Simulation summary

Formula & Space group & Case & Theory & Electron affinity [eV] \\
\hline
Al2GaAs3 & I-4m2 & (100) surface, 10.0 Å film & HSE06 hybrid DFT & 4.27 \\